Calculated properties

Q: What does MS2 give for ZnCsAs in P6_3/mmc?
A: The volume is 30.4 Å³ per atom.